Q: What does HSE06 give for Ge on a lattice site adjacent to a Co interstitial defect ($\mathrm{Ge_{Si}}$–$\mathrm{Co_{i}}$) in elemental silicon (charge +1, spin 1, about C2v symmetry, nucleus: Si with 4 Si at 2.36 to 2.39 Å and 1 Co at 2.73 Å, 2.73 Å from the atom with the most spin) (remark: the isotropic part lacks core polarization)?
A: The principal ²⁹Si hyperfine value (smallest in size) is -5.84 MHz, the principal ²⁹Si hyperfine value (middle in size) is -7.23 MHz and the principal ²⁹Si hyperfine value (largest in size) is -8.49 MHz.